Computed values

Calculations on chalcopyrite MgGeP2 with DFT-HSE06 yield a calculated E_g^dir of 2.07 eV and a calculated band gap including spin-orbit coupling of 2.07 eV. Measurements on MgGeP2 (sphalerite, F-43m) find a band gap of 2.0 eV.
With r2SCANh, we obtain for Ca2FeOsO6 (space group P21/c) a calculated E_g^dir of 2.24 eV, a calculated band gap including spin-orbit coupling of 1.92 eV, a mass density of 6.16 g/cm³ and a ΔE vs. competing phases of 28 meV/atom.